DFT results

- interstitial H in amorphous In-Si oxide (In:Si = 14:1), 152-atom sample no. 4: HSE (remark: a learned potential made the glass; not checked against measurements; the RPA puts such levels lower in energy) +1/-1 charge-state transition level measured downward from the CBM (each charge at its preferred site, non-hydride configurations excluded at -1) -1.43 eV, (+1/-1) charge transition level below the conduction band minimum, between the most stable site of each charge state -0.90 eV
- H_i defect in amorphous In-Hf-Zn oxide, cation ratio In:Hf:Zn = 3:1:2, mean over sites: r²SCAN (remark: a learned potential made the glass; not checked against measurements; the RPA puts such levels lower in energy) (+1/-1) transition level below the conduction band minimum (only hydride configurations counted for charge -1) -0.75 eV
- H_i defect in amorphous In-W-Zn oxide, cation ratio In:W:Zn = 3:1:2, 155-atom sample no. 5: HSE (remark: a learned potential made the glass; not checked against measurements; the RPA puts such levels lower in energy) +1/-1 charge-state transition level measured downward from the CBM (each charge at its preferred site, non-hydride configurations excluded at -1) -0.30 eV, (+1/-1) charge transition level below the conduction band minimum, between the most stable site of each charge state 0.44 eV
- H interstitial in amorphous In-Ge-O (In:Ge = 5:1), 155-atom sample no. 3: HSE (remark: a learned potential made the glass; not checked against measurements; the RPA puts such levels lower in energy) +1/-1 charge-state transition level measured downward from the CBM (each charge at its preferred site, non-hydride configurations excluded at -1) -1.12 eV, (+1/-1) charge transition level below the conduction band minimum, between the most stable site of each charge state -0.71 eV